With DFT-PBEsol, we obtain for ordered In2S2.5Se0.5 [C2] a calculated E_gap of 0.00 eV. With RPBE, we obtain for SnMgO2 [Pm] a calculated min. direct gap of 2.147 eV. With RPBE, we obtain for AsGaInSb [P3m1] (+0.8% biaxial strain in the (10-10) plane) an electronic DOS in a window of about ±0.2 eV centered on the Fermi energy of 0.087 states/eV per atom. With HSE06@PBE, we obtain for rock-salt CsH [Fm-3m] a calculated E_gap of 3.24 eV. In experiments on CsH (Fm-3m), the band gap is 4.4 eV (at zero pressure). With DFT-PBEsol, we obtain for AlAs4Ga6P3 [R3m] a hole effective mass mh* harmonically averaged over directions of 0.165 m₀. Calculations on Co2Pd3Zn8 [I-43m] with DFT-PBE yield an E_form of -0.23 eV per atom. Calculations on CrSi3V3 [C2/m] with DFT-PBE yield an E_form of -0.32 eV per atom. With PBE+D3(BJ), we obtain for ordered W0.5Mo0.5S2 [P-6m2] (+1.5% biaxial strain in the (0001) plane) a static relative permittivity of 12.5. Calculations on ordered Sn0.5Si0.5O2 [Pnc2] (+3.38% shear strain between [001] and [010]) with PBE0 yield a calculated E_gap of 4.53 eV. With DFT-PBEsol, we obtain for CdPbSeTe [R3m] an E_form of -0.39 eV per atom. With AM05, we obtain for GeSc2SeTe3 [Imm2] (remark: doubtful: the gap is so narrow that the bands may be inverted) an average electron effective mass of 0.45 m₀. With DFT-PBE, we obtain for InBiSe [P3m1] (remark: doubtful: it includes the strain energy of another functional's geometry) an E_form of -0.13 eV per atom. With HSE06@PBE, we obtain for H2KNaTe2 [Pm] (+1.2% uniaxial strain along [010]) a calculated min. direct gap of 2.891 eV. Calculations on MoO8Ta2 [Cmmm] with vdW-DF-cx yield an E_form of -2.63 eV per atom. With DFT-PBE, we obtain for TiMoN [Fdd2] (remark: doubtful: it includes the strain energy of another functional's geometry) a configurational energy (Imma ordering taken as zero) of -1.546 meV per atom. With DFT-PBEsol, we obtain for BaMg2P2 [P-3m1] (+2.25% biaxial strain in the (0001) plane) a (0001) out-of-plane strain of -1.315 %. Calculations on FeMnNi5Pt [P4/mmm] (-1% biaxial strain in the (100) plane) with DFT-PBEsol yield a magnetization M of 1.22 μB/atom. With DFT-PBE, we obtain for AlO6Sm2Ti [P4/mmm] an E_form of -3.16 eV per atom. With PBE+rVV10L, we obtain for diamond-cubic Ge (at 1.5 GPa) a bulk modulus of 69 GPa. As measured, Ge (Fd-3m) at ambient pressure has a bulk modulus of 77 GPa (298 K). With PET-MAD-S 1.6 (machine-learned potential), we obtain for ordered TiSi0.75Ge0.25 [P2/m] a bulk modulus of 129 GPa. Calculations on Pb3ZrTi2O9 [P4mm] with DFT (LDA) (remark: doubtful: it includes the strain energy of another functional's geometry) yield an E_form of -2.58 eV per atom. With BLYP, we obtain for a freestanding sheet of ordered InSe0.5S0.5 (remark: doubtful) a CBM depth below vacuum of 4.92 eV. With rev-vdW-DF2, we obtain for ordered NbS1.25Se0.75 [P3m1] a volume per atom of 20.5 A^3/atom. With BLYP, we obtain for cubic HfO3Sr a volume per atom of 14.6 A^3/atom.